Computed values

PET-OMAD-S (machine-learned potential) predicts that C5NbSi4 (#82) has a formation energy of -0.01 eV/atom.